[rev-vdW-DF2//r²SCAN+rVV10] bare Ru(0001), reaction F* + BF2* → BF3 (ligand's removal by a reducing agent's fragment; following BF3 → BF2* + F*; the grafted B is bonded to one Ru of the surface), 1.01 nm² cell (remark: not checked against measurements): E_a = 0.19 eV, reverse activation barrier measured from the adsorbed final state = 0.55 eV, overall activation energy, largest rise from any state to a later one, with desorption included = 0.19 eV
[B2GP-PLYP-D3(BJ)//ωB97X-D3(BJ)] gaseous C4H2, name: butadiyne (remark: the ion is at best metastable): electron affinity E(optimized neutral) − E(optimized anion) = -0.38 eV
[r²SCAN-D4//ωB97X-D3(BJ)] gaseous RhCl(NH2), name: amidochlororhodium (remark: not checked against measurements; a ground state's spin is unsure): IE_v = 8.55 eV, adiabatic ionization energy = 8.41 eV, EA_v = 1.76 eV, electron affinity E(optimized neutral) − E(optimized anion) = 2.33 eV
[HSE06 ΔSCF] a-HfO2 on a-In3GaZn2O8, O atom (bonded to 1 Ga at 1.91 Å, 1 In at 2.16 Å and 1 Hf at 2.27 Å; 2.9 Å from the defect's centre; 2.1 Å into the amorphous In3GaZn2O8 from the interface) at N on O's site with added H (charge 0; 2.4 Å into the amorphous In3GaZn2O8 from the interface) in a stack (remark: atoms' shifts narrowly missed their lab check; one small model of the interface; a lower structure may be missing): O 1s core-level shift relative to the same atom in the defect-free structure = 0.03 eV
[rev-vdW-DF2] SiCl2OCH3* on Si-terminated TaSi2(10-12): net charge of the adsorbed species by Bader analysis = -0.66 e, ΔΦ upon adsorption (1 adsorbate per 1.53 nm²) = -0.17 eV, maximum harmonic vibrational wavenumber of the adsorbate = 3066 cm-1
[scalar-relativistic LDA] pair of neutral Al and Pb atoms in vacuum, ΔE = E_pair − ΣE_atom, lowest electronic state identified (remark: not checked against measurements): V(r = 0.6 Å) = 886.0 eV, V(r = 0.7 Å) = 533.9 eV, V(r = 0.8 Å) = 333.9 eV, V(r = 0.9 Å) = 209.3 eV
[HSE06] TiN (remark: not checked against measurements): combined area of the spin-up and spin-down Fermi surfaces = 51.2 Å⁻², average carrier speed at the Fermi level = 9.34 ×10⁵ m/s, density of states at the Fermi level = 0.333 states/(eV atom)
[HSE06 on r²SCAN+rVV10 geometries] Y-doped tetragonal (P42/nmc) ZrO2 with Y on 6.25% of cation sites and compensating vacancies on 1.56% of O sites, coherent with the (001) plane of the polar phase at -3% biaxial strain, in its own most stable orientation, one SQS supercell (Zr30Y2O63) (remark: not checked against measurements): computed band gap E_g (counting any defect levels) = 5.43 eV
[B2GP-PLYP-D3(BJ)//ωB97X-D3(BJ)] gas-phase dissociative ionization e⁻ + SiH3(OMe) → SiH2(OMe) + H⁺ + 2 e⁻ (remark: not checked against measurements): thermochemical onset at 0 K = 17.42 eV
[r2SCAN] zinc-blende GaAs (space group F-43m), Ru on Ga's site, net spin 1 μB at charge 0 and 2 μB at charge -1 (remark: the spin is unsure; from an extrapolated curve; such barriers missed their lab check, and real ones can be far lower): classical barrier for hole capture at charge state -1 (configuration-coordinate diagram) = 1.20 eV
[PBE0-D3(BJ)] gas-phase reaction GeMe3(tBu) → GeHMe3 + Me2C=CH2 (remark: not checked against measurements): 298 K reaction enthalpy = 102.2 kJ mol⁻¹, ΔrS(298 K, 1 bar) = 177 J/(mol K)
[LAK + Boltzmann transport with a constant mean free path] Mg3Ir (space group P63cm), DFT-r2SCAN optimised crystal structure (remark: the same calculation in r2SCAN missed its lab check; the mean Hall coefficient's sign depends on the scattering that is assumed): 295 K Hall concentration (unsigned, from the mean Hall coefficient) = 26.3 ×10²² cm⁻³, μ_H(295 K) per nm of mean free path = 0.139 cm2/V·s
[HSE06] rhombohedral MoS2, Fe_Mo defect (remark: a charge may not be stable; this method missed its lab check): lowest stable charge state q = -3 e
[scalar-relativistic r²SCAN] pair of neutral Cr and Zr atoms in vacuum, most stable electronic state found, plus sign indicates excess positive charge on the Zr side: dipole at 1.2 Å internuclear separation = 0.23 D, dipole at 1.3 Å internuclear separation = 0.26 D, dipole at 1.4 Å internuclear separation = 0.38 D, dipole at 1.5 Å internuclear separation = 1.25 D, dipole at 1.6 Å internuclear separation = 1.34 D, dipole at 1.8 Å internuclear separation = 0.30 D
[HSE06 ΔSCF on r²SCAN+rVV10 geometries] hexagonal La2O3 with a bare (0001) surface, C atom (in C3H9Si; bonded to 3 H and Si; one of 2 alike) of the adsorbed product of the step SiMe3(NMe2) → SiMe3* + NMe2*, surface coverage 0.83 nm⁻² (remark: its lab check passed, but had no case like this; the product may have lower forms; a little less sure, as it converged slowly): C 1s BE (vs. E_vac of the adsorbate-free surface, one-point calibration to experiment) = 288.95 eV
[ωB97M-V//ωB97X-D3(BJ)] the gas-phase dissociation IrFCl⁻ → IrCl + F⁻ (remark: not checked against measurements): dissociation energy at 0 K = 4.06 eV
[r²SCAN+rVV10] atomic N adsorbed on fluorinated monoclinic HfO2(001), with 7.6 bridging F per nm², coverage of 0.95 nm⁻² (remark: one of several forms of this termination; the surface is metastable, as it has a lower form; a bond of the surface opens): minimum N-Hf distance between adsorbate N and surface Hf = 2.08 angstrom, minimum N-O distance between adsorbate N and surface O = 1.30 angstrom
[LAK ΔSCF on r²SCAN geometries] amorphous InGaZnO_x (In/Ga/Zn molar ratio 4/2/3), O atom (neighbours In at 2.06 Å (which has 5 O), In at 2.17 Å (6 O), Zn at 2.17 Å (5 O), In at 2.18 Å (6 O)), quenched sample no. 6, free of defects (remark: not checked against measurements; a learned potential made the glass): ΔE_B(O 1s) with respect to the pristine-film O average = -0.15 eV
[HSE06] ferroelectric orthorhombic ZrO2, Pd_Zr defect, Δμ_i = 0 for all elements, relative to the elemental phases (remark: a hybrid suits this metal reservoir poorly; not checked against measurements): ΔE_f(q = -2) with the Fermi energy at the VBM = 15.78 eV, ΔE_f(q = -3) with the Fermi energy at the VBM = 19.46 eV, ΔE_f(q = -4) with the Fermi energy at the VBM = 23.66 eV
[HSE06 (relaxed in HSE06)] interstitial molecular O2 in amorphous In-Ga-Zn-O with In:Ga:Zn of 3:1:2, site: beside a void, species at charge 0: triplet O2, metal bonds: Zn at 2.45 Å for one O, none for the other O (remark: a learned potential made the glass; not checked against measurements, and a related check on crystals missed; one site in one model; includes a lasting rearrangement of the glass): E_CBM - E(0/−) = 0.25 eV, E_CBM - E(−/2−) = 0.29 eV
[r2SCAN] rutile TiO2 (space group P42/mnm), W_i defect (remark: the spin is unsure; a lower state may be missing; the guest may have taken a host atom's site): unpaired electron count at charge +6 = 0.0, unpaired electron count at charge +4 = 0.0
[ωB97M-V/SMD//B3LYP-D4] second intermediate in the aqueous cleavage of the Sb-O bond of Sb(OH)2-OSb(OH)2 (a cluster model of the native oxide of a III-V compound of Sb) by HCl, 3 further explicit waters, etchant at 1 mol/L, its parts already together, associative path; at this point: adduct: Sb–O(leaving group) Wiberg bond index = 0.31, q_IAO(central Sb) = 1.52 e, q_IAO(leaving O) = -0.86 e, new-bond Sb–Cl Wiberg index = 0.54
[r²SCAN+rVV10] Pca2_1 Hf0.5Zr0.5O2 (111) slab in vacuum (6 cation layers), P_s along c, interleaved Hf and Zr atomic layers, H⁺(ads) on the negative surface and OH⁻(ads) on the positive, 1 each per 45 Å² cell (remark: not checked against measurements): average bond length of 2-fold coordinated O at the positive polar surface = 2.02 angstrom, avg. Bader charge of O (CN = 2, +P surface) = -1.28 e, average bond length of 3-fold coordinated O at the positive polar surface = 2.18 angstrom, avg. Bader charge of O (CN = 3, +P surface) = -1.33 e, average bond length of 4-fold coordinated O at the positive polar surface = 2.19 angstrom, avg. Bader charge of O (CN = 4, +P surface) = -1.35 e
[r2SCAN] Σ33 (714)[11-2] symmetric tilt grain boundary in fcc Al: closest Al-Al approach = 2.51 angstrom
[HSE06] O vacancy near the interface of Hf0.5Zr0.5O2/SiO2 on the (001) surface of Si, 2.8 Å into the amorphous Hf0.5Zr0.5O2 from interface 3, the second interface of SiO2 with Hf0.5Zr0.5O2, at a site bonded to 1 Hf + 3 Zr (remark: one site in one model; a metastable level; the defect moves or rebonds away from this site; a lower structure may be missing; this method missed its lab check; includes rebonding): mass-weighted displacement ΔQ between charge states +2 and +1 = 14.5 amu^½ Å
[HSE06 ΔSCF on r²SCAN geometries] amorphous In-Ga-Zn oxide (In:Ga:Zn = 1:1:4), O atom (neighbours Zn at 1.88 Å (which has 3 O), Zn at 2.11 Å (4 O), In at 2.15 Å (6 O), In at 2.21 Å (6 O); 2.75 Å from the defect) at an O vacancy holding one H (charge +1; as H on metal; the missing O was bonded to 1 Ga and 2 Zn; nearest metals Zn at 1.9 Å, Ga at 1.9 Å, Zn at 2.3 Å, Zn at 3.5 Å and In at 3.6 Å) (remark: not checked against measurements; a learned potential made the glass; without the cell's charged background, about 0.2 eV higher per unit of positive charge): ΔE_B(O 1s) with respect to the pristine-film O average = 0.45 eV
[transition-state theory on optB88-vdW//r²SCAN+rVV10] H-passivated Si(100)-2×1 with each dimer atom bonded to one H, dicarbonyl(methylcyclopentadienyl)(nitrosyl)molybdenum adsorbed, 1.18 nm² of surface per supercell (remark: not checked against measurements): common logarithm of k_des in s⁻¹ for the molecularly adsorbed species leaving intact at 150 °C = 10.3, common logarithm of k_des in s⁻¹ for the molecularly adsorbed species leaving intact at 250 °C = 11.7, common logarithm of k_des in s⁻¹ for the molecularly adsorbed species leaving intact at 350 °C = 12.7
[PBEsol + Boltzmann transport] epsilon-Ti2N (remark: the same calculation in r2SCAN missed its lab check): a-axis phonon-limited resistivity at 373 K = 42.4 μΩ cm, phonon-limited electrical resistivity along c at 373 K = 16.2 μΩ cm, direction-averaged phonon-limited resistivity at 373 K = 27.5 μΩ cm
[LAK on r²SCAN geometries] amorphous InGaZnO_x (In/Ga/Zn molar ratio 3/2/1), O atom (bonded to 2 Ga and 1 Zn; 2.65 Å from the defect) at an O vacancy holding one H (charge +1; as H on metal; the missing O was bonded to 3 In and 1 Ga; nearest metals Ga at 2.1 Å, In at 2.2 Å, In at 2.3 Å, In at 2.6 Å and Zn at 3.6 Å) (remark: such values missed their lab check; a learned potential made the glass; the sign means little, as η is near 1): C_Q(¹⁷O) = 3.81 MHz
[ωB97X-D3(BJ)] gaseous RuOF4⁻, doublet, anion of: tetrafluorooxoruthenium (remark: a ground state's spin is unsure): zero-point vibrational energy = 0.319 eV, lowest normal-mode frequency (harmonic) = 141 cm-1, highest harmonic frequency = 1088 cm-1
[r²SCAN-D4//ωB97X-D3(BJ)] electron-induced heterolytic cleavage NbBr2 → NbBr⁺ + Br⁻ in the gas phase (remark: not checked against measurements): thermochemical onset at 0 K = 8.23 eV
[ωB97M-V//PBE0-D3(BJ)] the gas-phase reaction SiH2Cl2 → SiCl2 + H2 (remark: not checked against measurements): ΔH_r(T = 298 K) = 140.0 kJ mol⁻¹